Simulation summary

compound  space group  functional  effective mass of electrons [m0]
Li4NaO5Ta  C2/m, monoclinic  r2SCAN  1.20
CsO6Se2Y  Pa-3, cubic  r2SCAN  1.10
Cl6FrSb  C2/c, monoclinic  r²SCAN+rVV10  2.20
antimony(III) oxyfluoride  P2_1/m, monoclinic  r²SCAN+rVV10  1.10
BaClF2Li  Cmcm, orthorhombic  r2SCAN  0.60
FeO5Se2  Pbcn, orthorhombic  r²SCAN+U  1.90
BiHRb2Zn  P2_1/m, monoclinic  r²SCAN+rVV10  0.21
Bi2Cs8Te  Immm, orthorhombic  r²SCAN+rVV10  0.26
Cl4F2Rb2Rh  C2/m, monoclinic  r²SCAN+rVV10  7.30
HgMnO6Te  P312, trigonal  r²SCAN+U  0.36
AcBiO6Ra2  R-3, rhombohedral  r2SCAN  0.49
Gd2O5PtRa  P4/mbm, tetragonal  r2SCAN  2.10
SrEuH2Cl2  P4mm  r2SCAN  0.62
PbFCl-type terbium oxychloride  -  r2SCAN  0.51
H4O12S3Sr  P-1, triclinic  r²SCAN+rVV10  0.56
Ag2Br3Cu  P3m1, trigonal  r²SCAN+rVV10  0.22
AcCrO4Sr  I4mm, tetragonal  r²SCAN+U  0.59
thorium(IV) phosphide  I-43d, cubic  r2SCAN  0.35
ordered Cd0.5Zn0.5S  Cm, monoclinic  r2SCAN  0.18
Li4O6PbPt  C2, monoclinic  r2SCAN  0.81
Ba5OSb2Se  P4/mmm, tetragonal  r²SCAN+rVV10  0.29
Fe2O24P6Ti3W  P1, triclinic  r²SCAN+U  38.00
ordered MoTe0.5S1.5  P3m1, trigonal  r²SCAN+rVV10  0.62
Cs6PbS4  P6_3mc, hexagonal  r²SCAN+rVV10  2.90